Computed values

rev-vdW-DF2//r2SCAN+rVV10 gives the reaction O-SiHMe2* + H2O → O-SiMe2(OH)* + H2 (co-reactant's ligand exchange; following O-H* + SiH2Me2 → O-SiHMe2* + H2; the grafted Si is bonded to one O of the surface) on α-cristobalite SiO2(101) with 4.9 single silanols per nm² (1.63 nm² cell) (remark: r2SCAN+rVV10 missed its lab check on barriers) an energy barrier relative to the adsorbed reactants of 1.44 eV, a barrier height measured from the separated reactants of 0.79 eV and an activation barrier for the reverse reaction, starting from the adsorbed products of 2.21 eV.